Simulation summary

orthorhombic Li₂NbO₆Ta [Imm2] | MACE-MPA-0 (machine-learned potential) (remark: without LO-TO splitting) | ω_max(Γ): 910 1/cm